Computed values

- thermal atomic layer deposition of iridium on the Ir(111) surface from Ir(EtCp)(cod) followed by N2O, doses: 10 Pa for 2 s then 100 Pa for 10 s, with 5 s purges, cod: 1,5-cyclooctadiene: a mean-field microkinetic model on rev-vdW-DF2 (worse than guessing on published processes) (remark: this model missed its lab check; the model has no sink for the precursor's carbon, so any that stays limits growth; no sign that the precursor is stable; rests on which adsorbates are assumed to crowd each other; the precursor may go on decomposing, so the real window may end far lower; the film may be impure; near this end, the outcome rests on a by-product's vapour pressure, which is very unsure; near this end, etching may be this functional's error) highest temperature of the ALD window (scanned from 50 to 400 °C) 375 °C
- thermal Rh ALD (Rh(C2H4)2(acac) + N2H4) on Rh(111), doses: 10 Pa for 2 s then 100 Pa for 10 s, with 5 s purges, acac: acetylacetonate: a mean-field microkinetic model on r²SCAN+rVV10//rev-vdW-DF2 (worse than guessing on published processes) (remark: this model missed its lab check; the model has no sink for the precursor's carbon, so any that stays limits growth; no sign that the precursor is stable; the slab's lower magnetic state isn't used) highest temperature of the ALD window (scanned from 50 to 400 °C) 400 °C
- thermal ALD of Ru on Ru(0001) from RuF5, then CH3CH2I, then H2, doses: 10 Pa for 2 s then 100 Pa for 10 s then 100 Pa for 10 s, with 5 s purges: a mean-field microkinetic model on rev-vdW-DF2 (worse than guessing on published processes) (remark: this model missed its lab check; the film may be impure; by-products leave only because the model's crowding weakens their binding; the window has gaps) highest temperature of the ALD window (scanned from 50 to 400 °C) 400 °C